Calculated properties

HSE predicts that cubic RhRuTi<sub>2</sub> (Fm-3m) has a density of electronic states g(E) within roughly 0.2 eV on either side of the Fermi level of 0.687 states/eV per atom and an average v<sub>F</sub> of 3.976 10⁵ m/s.